Calculated properties

Task: estimate the r2SCAN result for a silicon–fluorine defect pair (SiIn–FO) in bixbyite indium oxide (charge +2, C1 symmetry, local vibrational mode: the 4th highest of 5, mainly a stretch of O-Si) (remark: its lab check passed, but had no case like this).
Answer: harmonic wavenumber 704 cm-1 and harmonic wavenumber (³⁰Si in place of ²⁸Si at the defect's Si) 699 cm-1